Calculated properties

| Crystal | Space group | Functional | Result |
|---|---|---|---|
| Hf2IrPd | Fm-3m | DFT-r2SCAN | N_5d(E_F) of Hf in states/(eV·Hf atom) 0.80; N_5d(E_F) of Ir in states/(eV·Ir atom) 0.58; N_4d(E_F) of Pd in states/(eV·Pd atom) 0.29 |
| Ir3Te8 | R-3 | r2SCAN+rVV10 | rigidity modulus 58.8 GPa; modulus of elasticity 142 GPa; Poisson ratio (ν) 0.21; density 9.85 g cm⁻³; bulk modulus under hydrostatic loading 80.2 GPa; universal anisotropy index (5G_V/G_R + K_V/K_R − 6) 0.24 |
| Na2LaPuO6 | P21/c | r2SCAN shifted to the HSE06 gap | long-wavelength refractive index 2.13; optical permittivity ε_opt 4.53; refractive index at 589 nm 2.24; static electronic birefringence 0.013; Δn at 589 nm 0.017; Abbe value 12 |
| Mn6GaGe | P-6m2 | DFT-r2SCAN | 3d orbital population per Mn atom (occupied states) 5.7; DOS-weighted average of E − E_F over occupied Mn 3d states -3.04 eV; 4s orbital population per Ga atom (occupied states) 1.4; DOS-weighted average of E − E_F over occupied Ga 4s states -7.40 eV; 4p orbital population per Ga atom (occupied states) 3.0; DOS-weighted average of E − E_F over occupied Ga 4p states -3.45 eV |
| Rb2ZnCo3F12 | P-1 | r2SCAN+U | average volume per atom 15.1 A^3/atom |
| MgCuGa | Pnma | DFT-r2SCAN | absolute value of the nuclear quadrupole coupling constant of copper 15.8 MHz; highest zero-field quadrupole resonance frequency of the Cu nuclei 8.28 MHz; principal EFG component V_zz at the Ga site -4.15 ×10²¹ V/m²; Ga quadrupolar asymmetry parameter η_Q 0.25; absolute value of the nuclear quadrupole coupling constant of gallium 17.2 MHz; highest zero-field quadrupole resonance frequency of the Ga nuclei 8.67 MHz |
| Mg5Ga3 | I4/mcm | DFT-r2SCAN | real part of the dielectric function at 633 nm -24; imaginary part of the dielectric constant at a wavelength of 633 nm 19 |
| Ga2Te2Se | Cc | r2SCAN+rVV10 | 4s orbital population per Ga atom (occupied states) 1.1; centroid of the occupied Ga 4s PDOS (E_VBM = 0) -7.41 eV; 4p orbital population per Ga atom (occupied states) 1.8; 5s orbital population per Te atom (occupied states) 1.7; centroid of the occupied Te 5s PDOS (E_VBM = 0) -11.05 eV; 5p orbital population per Te atom (occupied states) 4.2 |
| Ca2In5Sn5 | P-1 | DFT-r2SCAN | 5s orbital population per In atom (occupied states) 1.3; DOS-weighted average of E − E_F over occupied In 5s states -5.04 eV; 5p orbital population per In atom (occupied states) 2.0; DOS-weighted average of E − E_F over occupied In 5p states -3.42 eV; 5s orbital population per Sn atom (occupied states) 1.5; DOS-weighted average of E − E_F over occupied Sn 5s states -6.87 eV |
| EuPuF6 | Fm-3m | DFT-r2SCAN | Eu-site μ_spin magnitude (incl. SOC) 6.26 μB; Pu-site μ_spin magnitude (incl. SOC) 3.81 μB; total spin moment M_spin with spin–orbit coupling (SOC) 10.82 μB per formula unit |
| C4H12CuN2O6 | C2/c | r2SCAN+rVV10 | principal EFG component V_zz at the N site -4.49 ×10²¹ V/m²; N quadrupolar asymmetry parameter η_Q 0.12; absolute value of the nuclear quadrupole coupling constant of nitrogen 2.22 MHz; highest zero-field quadrupole resonance frequency of the N nuclei 1.73 MHz; principal EFG component V_zz at the Cu site -12.0 ×10²¹ V/m²; Cu quadrupolar asymmetry parameter η_Q 0.06 |
| CsCe2S6 | Immm | r2SCAN+rVV10 | average volume per atom 28.6 A^3/atom |
| MoRh2Ir | Cmcm | DFT-r2SCAN | first-neighbor distance r(Mo–Ir) 2.68 angstrom; closest Rh–Rh contact distance 2.68 angstrom |
| CeIr2P2 | P4/nmm | DFT-r2SCAN | rigidity modulus 93.6 GPa; modulus of elasticity 241 GPa; Poisson ratio (ν) 0.29; density 11.8 g cm⁻³; bulk modulus under hydrostatic loading 189 GPa; universal anisotropy index (5G_V/G_R + K_V/K_R − 6) 0.07 |
| PaAs | Fm-3m | DFT-r2SCAN | L* value 59; a* 4; b* coordinate in CIELAB colour space -16; colour coordinate C* (CIELAB) 17 |
| Ba2SeBr2 | R-3m | r2SCAN+rVV10 shifted to the HSE06 gap | long-wavelength refractive index 1.91; optical permittivity ε_opt 3.63; refractive index at 589 nm 1.97; static electronic birefringence 0.048; Δn at 589 nm 0.056; Abbe value 21 |
| Sc3Ni8Pt | R3m | DFT-r2SCAN | N_3d(E_F) of Sc in states/(eV·Sc atom) 0.40; N_3d(E_F) of Ni in states/(eV·Ni atom) 0.68; N_5d(E_F) of Pt in states/(eV·Pt atom) 0.30 |
| NiV2S4 | Fd-3m | DFT-r2SCAN | dip position in the reflection spectrum 520 nm; R at the reflectance dip 31 % |
| MnCuAuZn | F-43m | DFT-r2SCAN | fractional change in magnetic moment per fractional change in volume 0.40; bulk modulus under hydrostatic loading 122 GPa |
| Hf4AuGaN2 | P-6m2 | DFT-r2SCAN | unscreened Drude plasma frequency ħω_p 3.77 eV; minimum Drude plasma frequency over polarization directions 2.14 eV; ħω of the lowest plasmon 15.42 eV; −ε_1/ε_2 at 633 nm 0.08; solar absorptance of an opaque sample 43 %; daylight transmittance of a 10 nm film 24 % |
| Y6PTe3S2 | C2/m | r2SCAN+rVV10 | principal EFG component V_zz at the P site -0.10 ×10²¹ V/m²; P quadrupolar asymmetry parameter η_Q 0.30; principal EFG component V_zz at the S site -0.43 ×10²¹ V/m²; S quadrupolar asymmetry parameter η_Q 0.04; absolute value of the nuclear quadrupole coupling constant of sulfur 0.717 MHz; highest zero-field quadrupole resonance frequency of the S nuclei 0.358 MHz |
| CrCoRh2 | I4/mmm | DFT-r2SCAN | principal EFG component V_zz at the Cr site -0.94 ×10²¹ V/m²; Cr quadrupolar asymmetry parameter η_Q 0.00; absolute value of the nuclear quadrupole coupling constant of chromium 3.41 MHz; highest zero-field quadrupole resonance frequency of the Cr nuclei 1.70 MHz; principal EFG component V_zz at the Co site 1.99 ×10²¹ V/m²; Co quadrupolar asymmetry parameter η_Q 0.00 |
| La3PtIn | C2/m | DFT-r2SCAN | intraband plasma frequency 2.28 eV; RMS Fermi velocity 2.74 ×10⁵ m/s; interconnect figure of merit ρλ 28.1 ×10⁻¹⁶ Ω m²; minimum plasma frequency 1.93 eV; largest principal plasma frequency 2.51 eV; resistivity–mean free path product along the best axis 23.8 ×10⁻¹⁶ Ω m² |
| V4CoIr5 | P4/mmm | DFT-r2SCAN | imaginary part of the interband dielectric function at 3 eV 27; imaginary part of the interband dielectric function at 5 eV 10 |